First-principles data

Crystal, Symmetry, Case, Theory, Remark, ΔE_sub [eV]
ordered W0.5Mo0.5S2, -, "vanadium-for-Mo substitution in a sheet, on 1 of 6 sublattice sites", r²SCAN-L, doubtful: it includes the strain energy of another functional's geometry, 0.2
TaW3S6Se2, Pmm2, "As substituting for Se, 1 in 4", HSE06+D3(BJ), doubtful: it includes the strain energy of another functional's geometry, 1.9
Ge2SnTe4, P-1, "Bi-for-Ge substitution, on 1 of 10 sublattice sites", optB86b-vdW, doubtful: it includes the strain energy of another functional's geometry, -0.2
Au3Ag2In3, C2/m, "Sn-for-In substitution (next to 4 Ag and 6 Au), on 1 of 9 sublattice sites", DFT (PBEsol), -, 0.1